Simulation summary

A C atom (in a molecule with no bond to the surface; bonded to 3 H and O) of intact adsorbed Hf(MeCp)2Me(OMe) on SiO2 (amorphous, 4.1 surface OH per nm²) (surface coverage 0.69 nm⁻²) was studied in HSE06 ΔSCF on r2SCAN+rVV10 geometries (remark: its lab check passed, but had no case like this; one small patch, and a learned potential made the glass; the surface is metastable, as it has a lower form), where its C 1s binding energy (referenced to the vacuum level of the adsorbate-free surface, calibrated to one measured line) equals 291.84 eV.